Computed values

Calculations on In4HgTe3 [P2/c] with DFT (r2SCAN) yield an average volume per atom of 30.1 A^3/atom.

With DFT (r2SCAN), we obtain for ordered IrMoSi1.5Ge0.5 [P4mm] a volumetric mass density of 11.06 g/cm^3, a mean NN distance of 2.574 Å, an a-axis lattice constant of 3.030 Å and a c-axis lattice parameter of 12.00 Å.

With DFT (r2SCAN), we obtain for Fe2RhCo2NiGa2 [P-4m2] a density of electronic states g(E) within roughly 0.2 eV on either side of the Fermi level of 0.338 states/eV per atom, a spin polarization near the Fermi level of -12.57 %, a shear modulus (VRH average) of 89.81 GPa, an isotropic Young's modulus in the Voigt–Reuss–Hill (VRH) scheme of 233.0 GPa, a stiffness matrix element C11 of 344.3 GPa and a stiffness matrix element C12 of 71.10 GPa.

With DFT (r2SCAN), we obtain for La4Ir3Zn [Pmm2] an average volume per atom of 24.7 A^3/atom.

Calculations on TaFe3 [Fm-3m] with hybrid DFT (HSE06) (remark: doubtful) yield a heat of formation of 0.08 eV atom⁻¹.

With HSE06+D3(BJ), we obtain for TiSn3SSe7 [P3m1] (at 2 GPa) an average volume per atom of 22.3 A^3/atom.

With DFT (PBEsol), we obtain for CoNi5 [C2/m] ((001)-plane biaxial strain: -2%) an average volume per atom of 10.1 A^3/atom.

With rev-vdW-DF2, we obtain for BaSrSbI [R3m] a K_0 of 24 GPa.

Calculations on Mn2FeSn [P4/mmm] with DFT (r2SCAN) yield a density of electronic states g(E) within roughly 0.2 eV on either side of the Fermi level of 0.630 states/eV per atom, a mean magnitude of the group velocity on the Fermi surface of 4.506 10⁵ m/s, a spin polarization near the Fermi level of -37.63 % and a max. atomic spin moment m_s of 3.689 Bohr magnetons.

Calculations on ordered In0.125Ga0.875Te0.25Se0.75 [P3m1] with r²SCAN+D3(BJ) yield a theoretical lowest direct band-gap energy E_dir of 0.371 eV.

With hybrid DFT (HSE06), we obtain for MnPt2Co3 [C2/m] (ε_[010] = -0.75%, uniaxial) (remark: doubtful: the cell isn't fully relaxed) an average volume per atom of 14.0 A^3/atom.

With DFT (PBEsol), we obtain for Ti3Pt2NiSi3 [Cm] an average volume per atom of 15.8 A^3/atom.